Calculated properties

compound	symmetry	system	method	remark	result
Ca3Ir4Ge4 (calcium iridium germanide)	I-43m	r2SCAN-optimized geometry	r2SCAN + Boltzmann transport with a constant mean free path	this method missed its lab check; the bands' parts of the mean Hall coefficient nearly cancel, so unequal scattering could change even its sign	apparent carrier density 1/(e·abs(⟨R_H⟩)) at 295 K 3.08 ×10²² cm⁻³; Hall mobility at 295 K normalized to a 1 nm mean free path 0.667 cm²/(V s)
RhSn2	Cmce	r2SCAN structure, axes b < c < a	HSE06 + Boltzmann transport with a constant mean free path	the same calculation in r2SCAN missed its lab check; so anisotropic that a polycrystal's value can lie far from the mean	apparent carrier density 1/(e·abs(⟨R_H⟩)) at 295 K 0.913 ×10²² cm⁻³; Hall mobility at 295 K normalized to a 1 nm mean free path 3.14 cm²/(V s)
ScRhGe (scandium rhodium germanide)	P-62m	r2SCAN-optimized geometry	HSE06 + Boltzmann transport with a constant mean free path	the same calculation in r2SCAN missed its lab check; the mean Hall coefficient's sign depends on the scattering that is assumed; so anisotropic that a polycrystal's value can lie far from the mean	apparent carrier density 1/(e·abs(⟨R_H⟩)) at 295 K 0.452 ×10²² cm⁻³; Hall mobility at 295 K normalized to a 1 nm mean free path 7.29 cm²/(V s)
AgTe3 (silver telluride)	Im-3m	r2SCAN-optimized geometry	PBEsol + Boltzmann transport with a constant mean free path	the same calculation in r2SCAN missed its lab check; without dispersion, so weakly bound layers or chains may lie too far apart; the lattice has imaginary phonons at 295 K in one or more functionals	apparent carrier density 1/(e·abs(⟨R_H⟩)) at 295 K 8.52 ×10²² cm⁻³; Hall mobility at 295 K normalized to a 1 nm mean free path 0.632 cm²/(V s)
Lu2ReC2 (lutetium rhenium carbide)	Pnma	relaxed using the r2SCAN functional, b the shortest axis and c the longest	HSE06 + Boltzmann transport with a constant mean free path	the same calculation in r2SCAN missed its lab check	apparent carrier density 1/(e·abs(⟨R_H⟩)) at 295 K 1.73 ×10²² cm⁻³; Hall mobility at 295 K normalized to a 1 nm mean free path 1.39 cm²/(V s)
BaAg2Ge2 (barium silver germanide)	I4/mmm	r2SCAN-optimized geometry	r2SCAN + spin-orbit coupling + Boltzmann transport with a constant mean free path	the same calculation in r2SCAN missed its lab check	apparent carrier density 1/(e·abs(⟨R_H⟩)) at 295 K 19.2 ×10²² cm⁻³; Hall mobility at 295 K normalized to a 1 nm mean free path 0.212 cm²/(V s)
C15 LaPt2	Fd-3m	r2SCAN structure	r2SCAN + spin-orbit coupling + Boltzmann transport with a constant mean free path	the same calculation in r2SCAN missed its lab check	apparent carrier density 1/(e·abs(⟨R_H⟩)) at 295 K 0.387 ×10²² cm⁻³; Hall mobility at 295 K normalized to a 1 nm mean free path 5.92 cm²/(V s)
Hf2Al3 intermetallic	Fdd2	structure optimized with r2SCAN, axes chosen so that b > a > c	PBEsol + Boltzmann transport with a constant mean free path	the same calculation in r2SCAN missed its lab check	apparent carrier density 1/(e·abs(⟨R_H⟩)) at 295 K 1.35 ×10²² cm⁻³; Hall mobility at 295 K normalized to a 1 nm mean free path 2.47 cm²/(V s)
HfRhGe (hafnium rhodium germanide)	P-62m	r2SCAN-optimized geometry	r2SCAN + Boltzmann transport with a constant mean free path	this method missed its lab check	apparent carrier density 1/(e·abs(⟨R_H⟩)) at 295 K 1.66 ×10²² cm⁻³; Hall mobility at 295 K normalized to a 1 nm mean free path 1.97 cm²/(V s)
ZrCuSi (zirconium copper silicide)	Pnma	relaxed using the r2SCAN functional, b the shortest axis and c the longest	HSE06 + Boltzmann transport with a constant mean free path	the same calculation in r2SCAN missed its lab check	apparent carrier density 1/(e·abs(⟨R_H⟩)) at 295 K 2.12 ×10²² cm⁻³; Hall mobility at 295 K normalized to a 1 nm mean free path 1.48 cm²/(V s)
RuSb (ruthenium antimonide)	Pnma	relaxed using the r2SCAN functional, b the shortest axis and c the longest	r2SCAN + spin-orbit coupling + Boltzmann transport with a constant mean free path	the same calculation in r2SCAN missed its lab check	apparent carrier density 1/(e·abs(⟨R_H⟩)) at 295 K 4.08 ×10²² cm⁻³; Hall mobility at 295 K normalized to a 1 nm mean free path 1.21 cm²/(V s)
YAl2Si2 (yttrium aluminum silicide)	P-3m1	r2SCAN-optimized geometry	LAK + Boltzmann transport with a constant mean free path	the same calculation in r2SCAN missed its lab check; so anisotropic that a polycrystal's value can lie far from the mean	apparent carrier density 1/(e·abs(⟨R_H⟩)) at 295 K 1.07 ×10²² cm⁻³; Hall mobility at 295 K normalized to a 1 nm mean free path 3.30 cm²/(V s)
CaCu5-type SrCu5	P6/mmm	r2SCAN structure	HSE06 + Boltzmann transport with a constant mean free path	the same calculation in r2SCAN missed its lab check	apparent carrier density 1/(e·abs(⟨R_H⟩)) at 295 K 5.29 ×10²² cm⁻³; Hall mobility at 295 K normalized to a 1 nm mean free path 1.09 cm²/(V s)
SrCo2Al9 intermetallic	P6/mmm	r2SCAN-optimized geometry	r2SCAN + spin-orbit coupling + Boltzmann transport with a constant mean free path	the same calculation in r2SCAN missed its lab check	apparent carrier density 1/(e·abs(⟨R_H⟩)) at 295 K 0.580 ×10²² cm⁻³; Hall mobility at 295 K normalized to a 1 nm mean free path 3.19 cm²/(V s)
Mo2OsB2 (molybdenum osmium boride)	Pnnm	structure optimized with r2SCAN, axes chosen so that b > a > c	PBEsol + Boltzmann transport with a constant mean free path	the same calculation in r2SCAN missed its lab check	apparent carrier density 1/(e·abs(⟨R_H⟩)) at 295 K 12.1 ×10²² cm⁻³; Hall mobility at 295 K normalized to a 1 nm mean free path 0.408 cm²/(V s)
1T'-TaTe2	C2/m	r2SCAN-relaxed structure, b < c < a	HSE06 + Boltzmann transport with a constant mean free path	the same calculation in r2SCAN missed its lab check; without dispersion, so weakly bound layers or chains may lie too far apart; so anisotropic that a polycrystal's value can lie far from the mean	apparent carrier density 1/(e·abs(⟨R_H⟩)) at 295 K 0.931 ×10²² cm⁻³; Hall mobility at 295 K normalized to a 1 nm mean free path 1.71 cm²/(V s)
Ba2Pd5Ge4 (barium palladium germanide)	Cmce	structure optimized with r2SCAN, axes chosen so that b > a > c	r2SCAN + spin-orbit coupling + Boltzmann transport with a constant mean free path	the same calculation in r2SCAN missed its lab check; so anisotropic that a polycrystal's value can lie far from the mean	apparent carrier density 1/(e·abs(⟨R_H⟩)) at 295 K 3.22 ×10²² cm⁻³; Hall mobility at 295 K normalized to a 1 nm mean free path 0.651 cm²/(V s)
As1 C1 V2	P63/mmc	r2SCAN-optimized geometry	LAK + Boltzmann transport with a constant mean free path	the same calculation in r2SCAN missed its lab check	apparent carrier density 1/(e·abs(⟨R_H⟩)) at 295 K 3.91 ×10²² cm⁻³; Hall mobility at 295 K normalized to a 1 nm mean free path 1.36 cm²/(V s)
Y3Pd2	R-3	r2SCAN structure	LAK + Boltzmann transport with a constant mean free path	the same calculation in r2SCAN missed its lab check; a lower, magnetic state may exist	apparent carrier density 1/(e·abs(⟨R_H⟩)) at 295 K 10.6 ×10²² cm⁻³; Hall mobility at 295 K normalized to a 1 nm mean free path 0.211 cm²/(V s)
LaNi9Si2 (lanthanum nickel silicide)	I41/amd	r2SCAN-optimized geometry	PBEsol + Boltzmann transport with a constant mean free path	the same calculation in r2SCAN missed its lab check; so anisotropic that a polycrystal's value can lie far from the mean	apparent carrier density 1/(e·abs(⟨R_H⟩)) at 295 K 18.5 ×10²² cm⁻³; Hall mobility at 295 K normalized to a 1 nm mean free path 0.177 cm²/(V s)
B19 MoRh	-	relaxed using the r2SCAN functional, b the shortest axis and c the longest	LAK + Boltzmann transport with a constant mean free path	the same calculation in r2SCAN missed its lab check; the lattice has imaginary phonons at 295 K in one or more functionals	apparent carrier density 1/(e·abs(⟨R_H⟩)) at 295 K 4.64 ×10²² cm⁻³; Hall mobility at 295 K normalized to a 1 nm mean free path 2.14 cm²/(V s)
Ta2CrB2 (tantalum chromium boride)	P4/mbm	r2SCAN-optimized geometry	r2SCAN + Boltzmann transport with a constant mean free path	this method missed its lab check; the bands' parts of the mean Hall coefficient nearly cancel, so unequal scattering could change even its sign	apparent carrier density 1/(e·abs(⟨R_H⟩)) at 295 K 2.02 ×10²² cm⁻³; Hall mobility at 295 K normalized to a 1 nm mean free path 1.07 cm²/(V s)
SrAl2H2 (strontium aluminum hydride)	P-3m1	r2SCAN-optimized geometry	PBEsol + Boltzmann transport with a constant mean free path	the same calculation in r2SCAN missed its lab check; the mean Hall coefficient's sign depends on the scattering that is assumed	apparent carrier density 1/(e·abs(⟨R_H⟩)) at 295 K 0.211 ×10²² cm⁻³; Hall mobility at 295 K normalized to a 1 nm mean free path 3.17 cm²/(V s)
La3Ta2N6 (lanthanum tantalum nitride)	I4/mmm	r2SCAN-optimized geometry	r2SCAN + spin-orbit coupling + Boltzmann transport with a constant mean free path	the same calculation in r2SCAN missed its lab check; so anisotropic that a polycrystal's value can lie far from the mean; numerically unsure, as it hardly conducts in one direction	apparent carrier density 1/(e·abs(⟨R_H⟩)) at 295 K 0.277 ×10²² cm⁻³
NbReSi (niobium rhenium silicide)	P-62m	r2SCAN-optimized geometry	r2SCAN + Boltzmann transport with a constant mean free path	this method missed its lab check; the bands' parts of the mean Hall coefficient nearly cancel, so unequal scattering could change even its sign; so anisotropic that a polycrystal's value can lie far from the mean	apparent carrier density 1/(e·abs(⟨R_H⟩)) at 295 K 14.8 ×10²² cm⁻³; Hall mobility at 295 K normalized to a 1 nm mean free path 0.233 cm²/(V s)
K2Cu5Te5 (potassium copper telluride)	Cmcm	r²SCAN geometry, a < b < c setting	r2SCAN + Boltzmann transport with a constant mean free path	this method missed its lab check; without dispersion, so weakly bound layers or chains may lie too far apart; may not be converged; so anisotropic that a polycrystal's value can lie far from the mean; numerically unsure, as it hardly conducts in one direction	apparent carrier density 1/(e·abs(⟨R_H⟩)) at 295 K 0.0391 ×10²² cm⁻³
KCu4Se3 (potassium copper selenide)	P4/mmm	r2SCAN-optimized geometry	r2SCAN + Boltzmann transport with a constant mean free path	this method missed its lab check; so anisotropic that a polycrystal's value can lie far from the mean	apparent carrier density 1/(e·abs(⟨R_H⟩)) at 295 K 0.623 ×10²² cm⁻³; Hall mobility at 295 K normalized to a 1 nm mean free path 3.11 cm²/(V s)
Nb3Si (niobium silicide)	I-4	r2SCAN-optimized geometry	PBEsol + Boltzmann transport with a constant mean free path	the same calculation in r2SCAN missed its lab check	apparent carrier density 1/(e·abs(⟨R_H⟩)) at 295 K 2.62 ×10²² cm⁻³; Hall mobility at 295 K normalized to a 1 nm mean free path 0.743 cm²/(V s)
ZrNi2 intermetallic	Fd-3m	r2SCAN-optimized geometry	HSE06 + Boltzmann transport with a constant mean free path	the same calculation in r2SCAN missed its lab check; the lattice has imaginary phonons at 295 K in one or more functionals; the mean Hall coefficient's sign depends on the scattering that is assumed	apparent carrier density 1/(e·abs(⟨R_H⟩)) at 295 K 7.50 ×10²² cm⁻³; Hall mobility at 295 K normalized to a 1 nm mean free path 0.625 cm²/(V s)
Al3Ni intermetallic	Pnma	structure optimized with r2SCAN, axes chosen so that b > a > c	PBEsol + Boltzmann transport with a constant mean free path	the same calculation in r2SCAN missed its lab check	apparent carrier density 1/(e·abs(⟨R_H⟩)) at 295 K 1.66 ×10²² cm⁻³; Hall mobility at 295 K normalized to a 1 nm mean free path 2.53 cm²/(V s)
YRu2Ge2 (yttrium ruthenium germanide)	I4/mmm	r2SCAN-optimized geometry	HSE06 + Boltzmann transport with a constant mean free path	the same calculation in r2SCAN missed its lab check	apparent carrier density 1/(e·abs(⟨R_H⟩)) at 295 K 3.66 ×10²² cm⁻³; Hall mobility at 295 K normalized to a 1 nm mean free path 1.08 cm²/(V s)
BaNi12B6 (barium nickel boride)	R-3m	r2SCAN-optimized geometry	HSE06 + Boltzmann transport with a constant mean free path	the same calculation in r2SCAN missed its lab check	apparent carrier density 1/(e·abs(⟨R_H⟩)) at 295 K 7.37 ×10²² cm⁻³; Hall mobility at 295 K normalized to a 1 nm mean free path 0.486 cm²/(V s)